Within r2SCAN+rVV10, a stack of 5 MoSe2 monolayers in AbA BcB CaC BcB CaC order (stacking listed bottom to top, anions in uppercase) (remark: not checked against measurements) is found to have an energy of the conduction band bottom at 0.56 of the Γ-to-K line with the top-side vacuum level set to zero of -4.162 eV, a contribution of layer 1 from the bottom to the conduction band minimum of 16 %, a contribution of layer 2 from the bottom to the conduction band minimum of 30 %, a contribution of layer 3 from the bottom to the conduction band minimum of 26 %, a contribution of layer 4 from the bottom to the conduction band minimum of 22 % and a contribution of layer 5 from the bottom to the conduction band minimum of 6 %.